First-principles data

PBEsol+D3(BJ) predicts that MgCd5O6 (#157) has a calculated band-gap energy of 0.16 eV.